First-principles data

When the reaction Al-N-H* + SiH2I2 → Al-N-SiH2I* + HI (next cycle's ligand exchange; following N-H* + AlMe3 → N-AlMe2* + CH4 and then N-AlMe2* + NH3 → N-AlMe(NH2)* + CH4 and then N-AlMe(NH2)* + NH3 → N-Al(NH2)2* + CH4; the grafted Al is bonded to one N and two NH2 of the surface) on (0001) surface of β-Si3N4 covered with NH2 (6.0 nm⁻²) and NH (6.0 nm⁻²) (1.50 nm² cell) is calculated with rev-vdW-DF2//r2SCAN+rVV10 (remark: not checked against measurements), the ΔE_ads of the pre-reaction complex (negative when bound) is -1.58 eV, the reaction energy after byproduct desorption, relative to the separated reactants is -0.22 eV, the ΔE_rxn (separated reactants → separated products, best site found) is -0.32 eV, the energy of the adsorbed products relative to the separated reactants, prior to desorption is -1.39 eV and the energy required to desorb the gaseous product is 1.17 eV.

We ran harmonic transition-state theory on optB88-vdW//rev-vdW-DF2 on the reaction Ir(chd)* → Ir* + chd* on Ir(211) (chd: 1,3-cyclohexadiene) (remark: the same calculation in rev-vdW-DF2 missed its lab check on barriers; the barrier may be too low, as DFT didn't follow the whole path; the barrier may be far too high, as the path may not begin at the reactant's lowest pose; the saddle is mainly another motion than the bond's breaking) and found that its lg(k_fwd/s⁻¹) at 200 °C is 2.0, its lg(k_fwd/s⁻¹) at 300 °C is 3.9, its lg(k_fwd/s⁻¹) at 400 °C is 5.2 and its log10 of the reverse rate constant in s⁻¹ at 300 °C, per site at unit coverages is 3.1.

We ran optB88-vdW on rev-vdW-DF2 geometries on an ordered monolayer of the alcohol C4H10O (R-OH → RO* + ½ H2, R = butyl) on bare Mo(110) surface (4.09 molecules per nm², 2 per cell) (remark: this kind of calculation missed its lab check; such changes were mostly too negative; noisy by about 0.05 eV) and found that its work function shift relative to the uncoated surface is -1.95 eV.

We ran rev-vdW-DF2 on the reaction Al(CH3)3Cl* + ZrCpCl2* → Zr(CH3)CpCl2* + Al(CH3)2Cl* on Al-terminated D023-ZrAl3(110) (remark: this method puts whole depositions too far uphill) and found that its ΔE of reaction with adsorbates at infinite separation is -0.21 eV.

We ran r2SCAN+rVV10 on the etch step COF2(g) → COF (on 1 Al and 1 O) + F (on 1 Al), with the surface's Al-Al, Al-O and Al-O parted (COF2 breaking its C-F bond) on bare α-Al2O3(0001) (1.37 nm² cell) and found that its change in zero-point energy from the adsorbed reactant to the transition state is -0.05 eV, its ΔE_ZPE of the transition state vs. separated reactants is 0.00 eV, its ZPE correction to the reactant adsorption energy is 0.05 eV and its ZPE correction to ΔE_rxn (product relative to separated reactants) is 0.04 eV.

We ran HSE on Pd(Zr) in monoclinic ZrO2 (net spin 1 μB at charge -3 and 0 μB at charge -4) (remark: it has rearranged away from the named sites) and found that its mass-weighted structural difference ΔQ = (Σ m_i ΔR_i²)^½ between charge states -3 and -4 is 12.85 amu^½ Å and its maximum displacement of any atom between the q = -3 and q = -4 geometries is 1.13 Å.

We ran optB88-vdW//rev-vdW-DF2 on Al(CH3CH(CH2)CH3) adsorbed on Al/Cu-terminated θ-CuAl2(101) (remark: the same calculation in rev-vdW-DF2 missed its lab check) and found that its E_form (ref. Al(s), CH4(g), H2(g)) is 1.92 eV.

We ran r2SCAN+rVV10 on initially clean GaAs(110) after adsorption of 5.9 H atoms per nm² (1.35 nm² cell) (remark: this method missed its lab check on level shifts) and found that its valence band maximum of the slab's upper half relative to vacuum is -5.03 eV and its lowest unoccupied eigenvalue of the upper half of the slab, aligned to the vacuum level is -3.57 eV.

When a primary knock-on selenium atom in WSe2 (2H polytype, bonded to 3 W, 150-atom cell at 0 K, at r2SCAN+rVV10's lattice, kicked along [0.8 -1 0.2 -0.14], 60° from pointing at a bonded neighbour, on a line that passes 1.5 Å from the Se atom 3.0 Å ahead, one trajectory after a recoil of 15.7 eV) is calculated with r2SCAN molecular dynamics (remark: may be off, as a trajectory didn't conserve energy well), the recoil atom displacement after 6.66 fs is 0.41 Å, the recoil atom displacement after 8.53 fs is 0.52 Å, the recoil atom displacement after 12.38 fs is 0.74 Å, the recoil atom displacement after 18.51 fs is 1.08 Å, the recoil atom displacement after 27.65 fs is 1.51 Å and the recoil atom displacement after 40.94 fs is 2.06 Å.

When an O atom (in ClMoO2; bonded to Mo; accepting 2 H bonds from N; one of 2 alike) of the adsorbed product of the step N-H* + MoO2Cl2 → N-MoO2Cl* + HCl on θ-TaN(0001), with a full layer of NH in the places of the next N (coverage 1.12 per nm²) is calculated with r2SCAN ΔSCF on r2SCAN+rVV10 geometries (remark: not checked against measurements; an idealized termination; the program warned about the relaxation's electronic state; the slab is probably too thin, so it may be 0.4 eV off; the product may have lower forms), the ΔBE(O 1s) vs. O bonded to Mo in MoO2Cl2(g) (adsorbate-free surface work function Φ added) is -5.61 eV, the O 1s BE shift, initial-state part (adsorbate-free surface WF added, reference: O bonded to Mo in gas-phase MoO2Cl2) is -3.03 eV and the electronic relaxation part of the work-function-corrected oxygen 1s XPS shift vs. O attached to Mo in MoO2Cl2 vapour (Φ of the adsorbate-free surface added) is -2.58 eV.

When (100) cleavage through a layer of substitutional Ti on Cu sites in cubic Cu (space group No. 225) (3.92 Ti per nm² or 1 per 4 primitive cells of the plane, neutral cell, cut between atomic planes 1.79 Å apart) is calculated with PBEsol on rescaled r2SCAN geometries (remark: the same calculation in r2SCAN missed its lab check; may be of another magnetic state), the relaxed ΔW_sep per Ti atom (bulk-to-surface E_seg, negative if embrittling) is 0.25 eV and the relative change in relaxed cleavage energy compared with the pristine crystal is 4.3 %.

We ran r²SCAN on an O atom (bonded to 2 Ga and 1 Zn; 2.74 Å from the defect) at an O vacancy holding one H (charge -1; as H on metal; the missing O was bonded to 1 In and 2 Zn; nearest metals Zn at 1.7 Å, Zn at 1.9 Å, In at 2.3 Å, Ga at 3.3 Å and Ga at 3.7 Å) in amorphous In-Ga-Zn oxide (In:Ga:Zn = 1:2:1) (remark: such values missed their lab check; a learned potential made the glass; metals trap two of the electrons, and in HSE06 such forms are almost never as stable as charge +1) and found that its ¹⁷O quadrupole coupling constant (C_Q) is 4.01 MHz and its asymmetry parameter of the nuclear quadrupole interaction is 0.29.

When an O atom (bonded to 1 In and 3 Zn; 2.94 Å from the defect) at two interstitial H from a split H2 (charge 0; as one H on metal and a hydroxyl; the metals nearest to either H are Zn at 1.7 Å, Zn at 1.8 Å, Zn at 2.2 Å, In at 2.6 Å and In at 2.8 Å) in In-Ga-Zn oxide (amorphous, 2:1:3 metal atomic ratio) is calculated with r²SCAN (remark: not checked against measurements; a learned potential made the glass; with the core hole its sign may differ), the initial-state O 1s core-level shift (CLS) from the mean O binding energy in the defect-free film is 0.01 eV and the initial-state O 1s core-level binding energy shift relative to the same atom in the defect-free structure is 0.02 eV.

We ran B3LYP-D4/C-PCM on water-induced rupture of the Ge–Ge bond in the model germanium cluster GeH2(OH)-GeH3 with the aid of NH3 in aqueous medium (3 further explicit waters, etchant at 1 mol/L, associative path) (remark: this method missed its lab check; ωB97M-V's barriers for Ge and SiGe are far above those from measured etch rates) and found that its Gibbs free energy increase at 25 °C between the two points that define the ωB97M-V barrier is 113.3 kJ mol⁻¹.

When the defect pair of interstitial hydrogen and off-center fluorine substituting for aluminum in cubic Al (space group No. 225) (108-site supercell, 2.19 Å apart, sharing 2 host neighbours, F beside 3 Al, H beside 4 Al) is calculated with RPBE on rescaled r2SCAN geometries (remark: not checked against measurements; may include binding to the vacancy beside F; the interaction reaches far, so further shells and periodic images may matter), the binding energy (positive for attraction) is 0.122 eV.

When SiH2Cl2 over Pt(111) partly covered by a (2×2) O adlayer of one-quarter monolayer in fcc threefold hollows (coverage 0.94 per nm², intact) is calculated with r2SCAN+rVV10 (remark: at best metastable, as a reacted form is lower in r2SCAN+rVV10), the surface deformation energy is 0.03 eV, the E(adsorbate in adsorbed geometry) − E(relaxed free adsorbate) is 0.06 eV, the interaction energy of the deformed adsorbate and surface is -0.82 eV, the nonlocal dispersion contribution to the adsorption energy is -0.39 eV, the change in zero-point energy upon adsorption is -0.02 eV and the highest-frequency harmonic mode of the adsorbate is 2265 cm^-1.

We ran PBEsol at r2SCAN's lattice on a vacancy of In next to interstitial H in CuAu-I ordered InGaAs2 (space group P-4m2) (In and Ga in alternate (001) planes (the real alloy is mostly random), charge -1, Cs symmetry, local vibrational mode: the highest of 3, mainly a stretch of As-H) and found that its harmonic wavenumber for a supercell of 64 lattice sites with single-k-point sampling is 1914 cm^-1.

When V at the coincidence interface of Cu(111) with Si-terminated 3C-SiC(111) (one solute atom per 0.72 nm², matched at 13:9 surface cells, rotated by 13.9°, SiC strained by -1.4% and -1.4%) is calculated with RPBE (remark: the same calculation in r2SCAN missed its lab check; an idealized interface, with no sites tried inside the SiC; the conductor would break within itself first; includes a transfer of charge that parted faces wouldn't have), the solute-induced change in the work of separation per solute atom in the Rice-Wang model, solute on the SiC side after fracture (negative = embrittling) is 0.15 eV.

When an O atom (bonded to 2 In and 2 Zn; 3.60 Å from the defect) at interstitial H (charge -1; as H on metal; nearest metals Zn at 1.9 Å, In at 1.9 Å, Zn at 2.2 Å, Zn at 2.5 Å and Zn at 3.2 Å) in In-Ga-Zn oxide (amorphous, 1:1:4 metal atomic ratio) is calculated with r²SCAN (remark: such values missed their lab check; a learned potential made the glass; usually not the lowest form at this charge; includes a lasting rearrangement of the glass), the ¹⁷O quadrupole coupling constant (C_Q) is -3.24 MHz and the asymmetry parameter of the nuclear quadrupole interaction is 0.57.

We ran LAK with a full core hole on r2SCAN geometries on an O atom (neighbours In at 2.15 Å (which has 6 O), In at 2.19 Å (6 O), In at 2.24 Å (6 O), In at 2.56 Å (6 O)) in amorphous In-Ga-Zn oxide (In:Ga:Zn = 3:2:1) (defect-free, quenched sample 3, 1 eV broadening, energy scale calibrated to ZnO's measured peak) (remark: such values missed their lab check; a learned potential made the glass) and found that its O K-edge absorption onset at a cross section of 0.25 Mb is 531.14 eV, its normalized first moment of the O K-edge XAS spectrum over 528–548 eV is 538.06 eV, its photon energy of the 1st of 2 absorption maxima at the oxygen K edge is 533.0 eV and its O K-edge absorption peak energy (2nd of 2 peaks) is 537.9 eV.

We ran rev-vdW-DF2 on lutetium atom replacing molybdenum in a free-standing 2H-MoS2 monolayer (remark: a further charge may be stable) and found that its thermodynamically stable charge state with the Fermi level at mid-gap is -1 e.

We ran PBEsol ΔSCF on r2SCAN+rVV10 geometries on a C atom (bonded to H and 2 C, and to W of the surface; one of 2 alike) of intact adsorbed benzotriazole on bare W(110) (coverage 0.88 per nm²) (remark: its lab check passed, but had no case like this) and found that its C 1s binding energy (referenced to the Fermi level, calibrated to one measured line) is 284.17 eV.

When an In atom (bonded to 6 O; to 5 O without the defect; 3.56 Å from the defect) at interstitial H (charge -1; as a hydroxyl; nearest metals In at 2.6 Å, Ga at 2.7 Å, In at 2.8 Å, Ga at 2.8 Å and In at 2.8 Å) in In-Ga-Zn oxide (amorphous, 2:2:1 metal atomic ratio) is calculated with HSE06 on r2SCAN geometries (remark: such values missed their lab check, which had only other elements; a learned potential made the glass; metals trap two of the electrons, and in HSE06 such forms are almost never as stable as charge +1; includes a lasting rearrangement of the glass; the sign means little, as η is near 1), the ¹¹⁵In quadrupolar coupling constant C_Q is -165 MHz.

When one Xe atom in SiBCN glass (H atomic fraction 8%, model stoichiometry Si28B24N54C8H10) (at one cell's lowest site, centred 2.68 Å from the nearest atom of the undisturbed glass, closest contact Xe to H 2.74 Å, at rest) is calculated with r2SCAN+rVV10 (remark: the glass is a bond-switching model; bonds of the glass change; counted from a lower form of the glass), the Bader atomic charge Q(Xe) is 0.04 e, the maximum displacement d_max of any glass atom is 2.33 Å and the energy cost of deforming the glass is 0.11 eV.

When the elementary step CC(O)O* → CO2* + C* over Ru(10-15) in the presence of 14.8 preadsorbed O* per nm² (1.35 nm² cell) is calculated with r2SCAN+rVV10//rev-vdW-DF2 (remark: not checked against measurements; the layer rearranges into a higher form than its reference, and a lower one may exist; the surface itself rearranges; the search may have missed a lower arrangement of the layer), the ΔE of reaction with adsorbates at infinite separation is -1.62 eV.

We ran r²SCAN on the bound Cl–vacancy pair, with the vacancy on the Si site, in hexagonal Pd2Si (space group No. 189) (the lowest of the inequivalent Si sites, Cl next to 9 Pd, including the vacancy's formation, Cl taken from HCl with release of H2, removed Si referred to the pure element) (remark: not checked against measurements) and found that its solution energy without ZPE correction is 3.06 eV and its ZPE-corrected solution energy is 3.04 eV.

When a nearest-neighbor F(O)–V(O) pair in cubic Sc2O3 (space group No. 206) (charge +1) is calculated with r²SCAN (remark: such values missed their lab check, which had only other elements), the initial-state chemical shift of the scandium 2p binding energy for one atom 1.3 Å from the centre of the defect, referenced to the perfect lattice is 0.36 eV, the initial-state ΔE_B(Sc 2p) w.r.t. perfect crystal (one atom at r = 2.9 Å from defect center, 4th highest value of 4 site types at this r) is -0.13 eV, the Sc 2p BE shift vs. the defect-free crystal in the initial-state approximation (single atom 2.9 Å from the defect centre, 3rd highest in value of 4 environments at this distance) is -0.06 eV, the Sc 2p BE shift vs. defect-free bulk in the initial-state approximation (single atom 2.9 Å from the defect centre, 2nd highest in value of 4 environments at this distance) is 0.37 eV, the initial-state ΔE_B(Sc 2p), defective minus perfect crystal, for a single atom 2.9 Å from the defect centre (highest signed value of 4 site types there) is 0.43 eV and the initial-state chemical shift of the scandium 2p binding energy for one atom 3.6 Å from the centre of the defect, referenced to the perfect lattice is 0.36 eV.

When the aqueous cleavage of the Si-H bond of Si(OSiH3)(SiH3)2-H (a cluster model of silicon's native oxide) by acid hydrolysis with H3O⁺ (3 further explicit waters, etchant at 1 mol/L, direct path with no adduct) is calculated with ωB97M-V/SMD//B3LYP-D4 (remark: this method missed its lab check; a structure keeps a stray imaginary mode; probably too high, as the hydronium must stay beside the bond), the largest free energy barrier at 25 °C measured from the reactants or any preceding minimum is 128.5 kJ mol⁻¹, the log10 of the Eyring rate constant per bond (s⁻¹) at 25 °C and 1 M etchant is -9.7 and the per-bond log_10(k_TST/L mol⁻¹ s⁻¹) at 25 °C in the dilute limit is -9.7.

We ran PBEsol ΔSCF on r2SCAN+rVV10 geometries on a B atom (in BH2; bonded to 2 H, and to O of the surface) of reacted B2H6 (split into BH2 (on Hf and O) and BH4 (on Hf)) on bare monoclinic HfO2(001) (coverage 0.95 per nm²) (remark: not checked against measurements; the surface is metastable, as it has a lower form; other products may be lower) and found that its ΔE_B(B 1s) relative to B coordinated by 4 H and one B in B2H6 gas is -0.19 eV.

When CH3CHCHC(ads) → CH2CHCHC(ads) + H(ads) on the Co(0001) surface is calculated with optB88-vdW//rev-vdW-DF2 (remark: not checked against measurements), the ΔE of reaction with adsorbates at infinite separation is -0.22 eV.

We ran ωB97M-V/SMD//B3LYP-D4 on NH3-mediated water attack that cleaves the Si–C bond of Si(OH)F2-CH3 (a molecular model of a low-κ organosilicate) in aqueous solution (3 further explicit waters, etchant at 1 mol/L, associative path) (remark: this method missed its lab check; the change with temperature is unreliable) and found that its largest free energy barrier at 80 °C measured from the reactants or any preceding minimum is 159.2 kJ mol⁻¹ and its log10 of the Eyring rate constant per bond (s⁻¹) at 80 °C and 1 M etchant is -10.7.

We ran HSE06 band edges on the r2SCAN+rVV10 line-up on a short-circuited NbN(111)/Al0.86B0.14N(0001)/NbN(111) capacitor with a wurtzite film and N-terminated electrodes (8 cation planes thick, ordered alloy with zigzag chains of the rarer cation, rock-salt NbN strained to fit the film, single domain) (remark: this method missed its lab check; an electrode reconstructed; an interface reacted) and found that its electron Schottky barrier height with polarization pointing away from the interface is 3.57 eV, its electron SBH at the interface on the head side of the polarization vector is 2.62 eV, its hole barrier Φ_h at the interface with negative bound polarization charge is 1.87 eV and its hole Schottky barrier height with polarization pointing toward the interface is 2.82 eV.